Simulation summary

Si substituting for Ti at the Σ3 (112)[1-10] symmetric tilt grain boundary in rock-salt TiN, one solute atom per 0.88 nm² / RPBE (remark: not checked against measurements) / segregation energy from a substitutional site in bulk TiN (negative if bound) (most stable site): -0.88 eV